DFT results

When hexagonal Sn<sub>3</sub>Sc<sub>3</sub>Si<sub>2</sub> (space group P-62m) is calculated with PET-OMAD-S (machine-learned potential), the isotropic shear modulus μ (Hill approximation) is 22.41 GPa, the aggregate Young's modulus Y (VRH) is 60.95 GPa, the C<sub>11</sub> is 104.2 GPa, the C<sub>12</sub> is 72.92 GPa, the C<sub>13</sub> is 52.20 GPa and the C<sub>33</sub> is 95.05 GPa.
We ran r2SCAN+SOC on rhombohedral Bi<sub>6</sub>In<sub>8</sub>Mg (space group R-3) and found that its DOS within ~0.4 eV of E<sub>F</sub> is 0.426 states/eV per atom.
When Cl substituting for Se in NbSeI3 (space group C2/c) (1 in 8) is calculated with LDA, the total magnetization of the cell is 0.991 μ_B and the highest spin magnetic moment among all atomic sites is 0.370 μ_B.
When Sc substituting for Ca (6-fold site) in Ca3Cu2 (space group P4/mbm) (1 in 18) is calculated with HSE06, the substitutional energy is 0.33 eV.
When monoclinic MoLa<sub>4</sub>SeS<sub>2</sub>Te<sub>8</sub> (space group Cm) is calculated with r2SCAN+D3(BJ) (remark: doubtful: it includes the strain energy of another functional's geometry), the formation energy from the elements is -1.08 eV atom⁻¹.
We ran r2SCAN+SOC on the Pd<sub>Ag</sub> defect (14-fold site) in tetragonal Sn<sub>2</sub>Ag<sub>6</sub>Sr (space group P4/mmm) (1 in 24) and found that its DOS within ~0.4 eV of E<sub>F</sub> is 0.291 states/eV per atom.
We ran r2SCAN+rVV10 on the Mo<sub>V</sub> defect in tetragonal V<sub>2</sub>BaP<sub>2</sub> (space group I4/mmm) (1 in 10) and found that its DOS within ~0.4 eV of E<sub>F</sub> is 0.594 states/eV per atom.
We ran rVV10+U on a 2D form of orthorhombic NdBr<sub>3</sub> (space group Cmcm) (1 layer) and found that its highest spin magnetic moment among all atomic sites is 2.883 μ_B.
When rhombohedral Zn<sub>3</sub>AuMg<sub>4</sub> (10-10) (space group R-3m) (5.3 Å film) is calculated with HSE03, the WF is 3.77 eV.
When Sc2MnRh3 (space group P-3m1) is calculated with PET-OMat-S (machine-learned potential), the bulk modulus B<sub>0</sub> is 135 GPa.
When the Ag<sub>Ir</sub> defect in orthorhombic IrTaSi (space group Pnma) (12.5% Ag) is calculated with HSE06, the DOS within ~0.4 eV of E<sub>F</sub> is 0.243 states/eV per atom.
We ran optB86b-vdW on monoclinic Ag<sub>3</sub>Pt<sub>5</sub> (space group C2/m) and found that its DOS within ~0.4 eV of E<sub>F</sub> is 0.941 states/eV per atom.
We ran GGA-PBEsol on tetragonal FeBaSi<sub>3</sub> (space group I4mm) and found that its bulk modulus B<sub>0</sub> is 96 GPa.
We ran r2SCAN+SOC on the Sb<sub>Hf</sub> defect (4-fold site) in tetragonal Hf<sub>3</sub>Ge<sub>2</sub> (space group P4/mbm) (1 in 18) and found that its DOS within ~0.4 eV of E<sub>F</sub> is 0.510 states/eV per atom.
We ran HSE06 on a (100)-oriented slab of NiCo<sub>2</sub>Ta (about 9 Å thick, with Cu for the outermost Co) (remark: doubtful) and found that its WF is 4.46 eV.
We ran HSE06 on the Pb<sub>Ga</sub> defect in cubic GaCa<sub>3</sub>O (space group Pm-3m) (1 in 7) and found that its substitutional energy is -1.17 eV.
We ran GGA-PBEsol on monoclinic PtCo<sub>3</sub>Pd<sub>4</sub>Fe (space group Cm) and found that its total magnetic moment per atom is 1.16 μB/atom.
When the As<sub>Ga</sub> (q = 0) defect (next to 4 P) in orthorhombic Ga<sub>6</sub>P<sub>4</sub>SbAs (space group C222) (48-atom cell, from the pure elements) is calculated with PET-OMAD-S (machine-learned potential), the E<sub>form</sub> is 2.02 eV.
We ran HISS+SOC on a (100)-oriented slab of V<sub>5</sub>TaC<sub>4</sub> (about 12 Å thick (on the ordered crystal's own axes), with Nb for the outermost V) and found that its WF is 4.12 eV.
We ran HSE06 on the As<sub>Sb</sub> defect (site 3 of 7) in monoclinic Ga<sub>5</sub>In<sub>2</sub>Sb<sub>7</sub> (space group Cm) (1 in 21) and found that its calculated largest gap near E<sub>F</sub> is 0.364 eV and its calculated E<sub>LUMO</sub> − E<sub>HOMO</sub> is 0.364 eV.
When BaSrPd2P2(11-20) (space group No. 164) (8.3 Å thick layer) is calculated with HISS (remark: doubtful), the conduction band minimum below the vacuum level is 3.29 eV.
When Ga substituting for Si (next to 10 Ni) in CoNi7Si2Ge2 (space group Pm) (1 in 4) is calculated with TM, the DOS within ~0.4 eV of E<sub>F</sub> is 0.489 states/eV per atom.
We ran HLE17 on the (100) surface of AgBGeO4 (space group I-4) (12.1 Å film) and found that its IP is 6.83 eV.
We ran BEEF-vdW on monoclinic ZnPtSr<sub>2</sub> (010) (space group P2<sub>1</sub>/m) (8.8 Å film) (remark: doubtful: it includes the strain energy of another functional's geometry) and found that its surface energy per unit area is 0.57 J m-2.
When orthorhombic Rh<sub>2</sub>Mo (100) (space group Pnma) (4.7 Å film) is calculated with HSE06, the DOS within ~0.2 eV of E<sub>F</sub> is 0.591 states/eV per atom.
We ran LDA on orthorhombic BiCuS<sub>2</sub> (100) (space group Fdd2) (3.8 Å film) and found that its calculated VBM–CBM gap is 1.23 eV. When bulk BiCuS2 (Pnma) is measured, the band gap is 1.65 eV.
When triclinic AuAgSrSiTe<sub>3</sub>Se (space group P1) is calculated with HSE06, the cell volume per atom is 31.1 Å³/atom.
We ran WC on triclinic PbSnSi<sub>8</sub>Ge<sub>8</sub>C<sub>2</sub> (space group P1) (remark: doubtful: it includes the strain energy of another functional's geometry) and found that its mixing enthalpy with respect to Cm SnSi<sub>4</sub>Ge<sub>4</sub>C and Cm PbSi<sub>4</sub>Ge<sub>4</sub>C is 0.727 meV per atom.
When orthorhombic Ni<sub>3</sub>Co<sub>2</sub>As<sub>2</sub> (110) (space group Ibam) (10.0 Å film) is calculated with GGA-PBEsol, the DOS within ~0.2 eV of E<sub>F</sub> is 0.991 states/eV per atom.
When tetragonal AlIn<sub>2</sub>Zr (100) (space group I4/mmm) (6.2 Å film) is calculated with r²SCAN, the DOS within ~0.2 eV of E<sub>F</sub> is 0.631 states/eV per atom.
We ran HSE06 on the Zr<sub>Mg</sub> defect in orthorhombic Al<sub>2</sub>MgO<sub>4</sub> (space group Cmcm) (1 in 6) (remark: doubtful: it includes the strain energy of another functional's geometry) and found that its substitutional energy is 4.18 eV.
We ran r2SCAN+D3(BJ) on monoclinic Zn<sub>3</sub>Cu<sub>2</sub>Sc<sub>2</sub> (100) (space group C2/m) (12.5 Å film) and found that its DOS within ~0.2 eV of E<sub>F</sub> is 0.659 states/eV per atom.